Within PBE+D3(BJ), a 2D form of ordered In0.5Ga0.5Se0.5Te0.5 (bilayer, parallel stacking, Se above a hollow site) (remark: doubtful) is found to have an electron affinity of 3.7 eV.

Within rVV10, a 2D form of WSeTe (bilayer, one layer rotated by 180°, Te directly above W) (remark: doubtful) is found to have an electron affinity of 4.7 eV.

A 2D form of PtS2 was studied in PBE+D3(BJ), where its electron affinity equals 4.5 eV.

Within LDA, a 2D form of Bi2Se2Te (bilayer, parallel stacking, Se over Te) is found to have an electron affinity of 5.1 eV.

Within r²SCAN+rVV10, a sheet of GeBiSbTe4 (remark: doubtful) is found to have an electron affinity of 4.7 eV.

Within r²SCAN+D3(BJ), a sheet of InGaTe2 (remark: doubtful) is found to have an electron affinity of 3.9 eV.

A 2D form of WS2 (bilayer, one layer rotated by 180°, S directly above W) was studied in HSE06@PBE, where its electron affinity equals 3.6 eV.

Within r²SCAN+rVV10, a 2D form of PtSe2 (parallel-stacked bilayer, Se on top of Se) is found to have an electron affinity of 4.6 eV.

Within rev-vdW-DF2, a sheet of HgGeSe2 (two layers, turned 180°, Se over Se) (remark: doubtful: the smearing may have much effect on the result) is found to have an electron affinity of 5.6 eV.

A 2D form of BiSbSeTe2 (bilayer, one layer rotated by 180°, Te directly above Sb) was studied in PBE+D3(BJ) (remark: doubtful), where its electron affinity equals 4.4 eV.

A 2D form of Bi2SeTe2 (bilayer, parallel stacking, Te over Se) was studied in HSEsol (remark: doubtful), where its electron affinity equals 5.3 eV.

A sheet of MoS2 was studied in LDA, where its electron affinity equals 4.2 eV.

A 2D form of InSe (bilayer, parallel stacking, Se above a hollow site) was studied in PBE+D3, where its electron affinity equals 4.6 eV.

A 2D form of MgCl2 (bilayer, parallel stacking, Cl over Mg) was studied in PBE+D4, where its electron affinity equals 2.3 eV.

A 2D form of BiSbSe2Te (bilayer, parallel stacking, Se over Sb) was studied in LDA, where its electron affinity equals 4.9 eV.

Within r2SCAN, a 2D form of BeSiCS (remark: doubtful) is found to have an electron affinity of 4.3 eV.

Within PBEsol+D3(BJ), a sheet of Sb2SSeTe (two layers, parallel, Te over Sb) (remark: doubtful) is found to have an electron affinity of 5.4 eV.

Within PBEsol, a 2D form of CoCl2 (parallel-stacked bilayer, Cl on top of Cl) is found to have an electron affinity of 5.7 eV.

Within PBE+D3(BJ), a sheet of Zn2PBr (two layers, turned 180°, Br over Zn) (remark: doubtful) is found to have an electron affinity of 4.0 eV.

Within r²SCAN+D4, a sheet of BiSbTe3 (two layers, parallel, Te over Sb) (remark: doubtful) is found to have an electron affinity of 4.1 eV.

Within PBE+D3(BJ), a 2D form of InTe is found to have an electron affinity of 3.8 eV.

Within PBE+D2, a 2D form of MoSe2 (parallel-stacked bilayer, Se on top of Se) is found to have an electron affinity of 3.9 eV.

Within HSE06@PBE, a 2D form of GaSe is found to have an electron affinity of 3.5 eV.

A 2D form of InS (bilayer, 180° twist, S on top of S) was studied in PBE+D3(BJ), where its electron affinity equals 4.6 eV.

Within LDA, a sheet of InGaS2 (two layers, turned 180°, S over a hollow) (remark: doubtful) is found to have an electron affinity of 4.6 eV.

Within HSE06, a sheet of WTe2 (two layers, turned 180°, Te over a hollow) is found to have an electron affinity of 3.4 eV.

Within PBE+D3, a sheet of InGaSe2 (two layers, turned 180°, Se over Ga) (remark: doubtful) is found to have an electron affinity of 4.3 eV.

A sheet of SnSSe was studied in PBEsol+D3 (remark: doubtful), where its electron affinity equals 5.4 eV.

A 2D form of In2S3 (bilayer, one layer rotated by 180°, S directly above In) was studied in HSEsol (remark: doubtful), where its electron affinity equals 5.8 eV.

A 2D form of GeBi2Te4 (2L, θ = 180°, Te aligned over a deeper Te atom) was studied in rev-vdW-DF2 (remark: doubtful), where its electron affinity equals 4.3 eV.

Within PBE+D3(BJ), a sheet of SnS2 (two layers, parallel, S over S) is found to have an electron affinity of 5.2 eV.

A 2D form of CdI2 (bilayer, 180° twist, I on top of I) was studied in PBE+D3(BJ), where its electron affinity equals 3.9 eV.